Calculated properties

At the MS1 level, the (11-20) surface of BaSrSbI (space group R3m) (9.8 Å film) shows an ionization potential of 3.5 eV.
According to HSE06, an In2GaAl2As5(010) slab (space group Imm2, #44) (thickness t = 6.2 Å) has an ionization potential of 5.4 eV.
According to HSE06, a Sr2GeO4(010) slab (space group Fddd, #70) (thickness t = 13.0 Å) has an ionization potential of 6.3 eV.
At the r2SCAN+D3(BJ) level, a 2D form of Nb3TeI7 (space group P3m1, #156) (N = 2 layers) (remark: doubtful) shows an ionization potential of 4.3 eV.